DFT (r2SCAN) predicts that MgRu3V2 (P4/mmm) has an electrons per atom (filled shells, V 3d) of 3.8, a band centre from the Fermi level (filled shells, V 3d) of -3.05 eV, an electrons per atom (filled shells, Ru 4d) of 7.4 and a band centre from the Fermi level (filled shells, Ru 4d) of -3.14 eV. DFT (r2SCAN) predicts that Cu2NaPSe4 (I-42m) has a hole mass (in the ab plane) of 1.1 m_e and a hole mass (along c) of 0.61 m_e. r²SCAN+U gives AcNpO4 (C2/c) a site moments (Np) of 1.81 μB. DFT (r2SCAN) gives V5As (Cmmm) an absorption of a small sphere in water (400 to 700 nm) of 9.7 μm²/μm³ and an absorption of a small sphere in water (700 to 1350 nm) of 3.6 μm²/μm³. DFT (r2SCAN) gives InNi3Zn2 (P4/mmm) a quadrupole coupling size (In) of 82.9 MHz and a highest NQR line (In) of 13.8 MHz. DFT (r2SCAN) predicts that CsAlO2 (caesium aluminate) (Fd-3m) has an electron density of states mass of 0.36 m_e, an effective density of conduction states at 300 K of 5.3e+18 per cm³, a distance to the next conduction band of 1.01 eV, a hole mass of 2.0 m_e, a hole density of states mass of 10 m_e and an effective density of valence states at 300 K of 8.3e+20 per cm³. DFT (r2SCAN) predicts that AgGeSbO5 (C2/c) has a distance to the next valence band of 0.01 eV. DFT (r2SCAN) gives Co6Ti5V (Immm) a nearest neighbours (Ti–Co) of 2.53 Å and a nearest neighbours (V–Co) of 2.60 Å.